Computed values

formula	symmetry	case	method	enthalpy with the I-4m2 phase taken as zero [meV atom⁻¹]
SiSn	F-43m	at 2 GPa	LAK	-435.0